| crystal | space group | method | result |
|---|---|---|---|
| ordered AlAs0.5Sb0.5 | R3m | DFT (PBE) | elastic constant C13 28.83 GPa; elastic constant C33 115.4 GPa; elastic constant C44 29.50 GPa; Poisson's ratio (Hill average) 0.254; Vickers hardness (empirical estimate) 5.020 GPa; longitudinal speed of sound in a polycrystal 5.091 km/s |
| Li4CdP2 | R-3m | DFT (PBE) | elastic constant C13 10.24 GPa; elastic constant C33 98.50 GPa; elastic constant C44 6.19 GPa; Poisson's ratio (Hill average) 0.282 |
| ordered InSe0.5S0.5 | P63mc | PBE+D3(BJ) | elastic constant C13 12.95 GPa; elastic constant C33 37.15 GPa; elastic constant C44 8.77 GPa |
| ordered ZnSe0.2Te0.8 | I-4 | DFT (PBEsol) | elastic constant C13 41.59 GPa; elastic constant C33 74.04 GPa; elastic constant C44 33.42 GPa |
| ordered Sn0.1Si0.4Ge0.5 | I-4 | DFT-LDA | elastic constant C13 53.09 GPa; elastic constant C33 132.0 GPa; elastic constant C44 65.03 GPa; Poisson's ratio (Hill average) 0.226; Vickers hardness (empirical estimate) 8.008 GPa |
| Al5GaN6 | P31m | DFT (PBEsol) | elastic constant C13 103.7 GPa; elastic constant C33 368.3 GPa; elastic constant C44 106.4 GPa; Poisson's ratio (Hill average) 0.255; Vickers hardness (empirical estimate) 17.74 GPa; longitudinal speed of sound in a polycrystal 9.735 km/s |
| Na4MgTe2Cl2 | I4/mmm | DFT (r2SCAN) | elastic constant C13 17.45 GPa; elastic constant C33 37.40 GPa; elastic constant C44 13.64 GPa; Poisson's ratio (Hill average) 0.269; longitudinal speed of sound in a polycrystal 3.936 km/s; transverse speed of sound in a polycrystal 2.211 km/s |
| CaMg4O5 | R-3m | DFT (PBEsol) | elastic constant C13 66.85 GPa; elastic constant C33 322.7 GPa; elastic constant C44 105.6 GPa |
| SrCa3O4 | R-3m | DFT (PBEsol) | elastic constant C13 62.38 GPa; elastic constant C33 205.0 GPa; elastic constant C44 76.33 GPa |
| Cd2HgZnS4 | P3m1 | DFT-LDA | elastic constant C13 55.17 GPa; elastic constant C33 119.8 GPa; elastic constant C44 14.93 GPa |
| ZnSiN2 | R3m | DFT (PBEsol) | elastic constant C13 96.79 GPa; elastic constant C33 371.1 GPa; elastic constant C44 77.25 GPa; Poisson's ratio (Hill average) 0.285; longitudinal speed of sound in a polycrystal 8.017 km/s; transverse speed of sound in a polycrystal 4.393 km/s |
| ordered AlP0.5As0.5 | R3m | DFT (PBE) | elastic constant C13 37.62 GPa; elastic constant C33 148.8 GPa; elastic constant C44 38.12 GPa; Poisson's ratio (Hill average) 0.258; Vickers hardness (empirical estimate) 6.509 GPa; longitudinal speed of sound in a polycrystal 6.650 km/s |
| NiAgCu2 | I-4m2 | DFT (PBEsol) | elastic constant C13 150.5 GPa; elastic constant C33 200.7 GPa; elastic constant C44 86.05 GPa; Poisson's ratio (Hill average) 0.363 |
| WSiC2 | R3m | DFT (PBEsol) | elastic constant C13 125.7 GPa; elastic constant C33 462.0 GPa; elastic constant C44 80.24 GPa; Poisson's ratio (Hill average) 0.289; longitudinal speed of sound in a polycrystal 6.742 km/s; transverse speed of sound in a polycrystal 3.673 km/s |
| Fe2PtNi3 | P4/mmm | DFT (PBEsol) | elastic constant C13 181.1 GPa; elastic constant C33 294.2 GPa; elastic constant C44 125.8 GPa; largest spin moment on one atom 2.639 μB; Poisson's ratio (Hill average) 0.314; longitudinal speed of sound in a polycrystal 5.530 km/s |
| Al4P3As | R3m | DFT (PBEsol) | elastic constant C13 44.50 GPa; elastic constant C33 159.9 GPa; elastic constant C44 38.76 GPa; Poisson's ratio (Hill average) 0.274; Vickers hardness (empirical estimate) 6.661 GPa; longitudinal speed of sound in a polycrystal 7.222 km/s |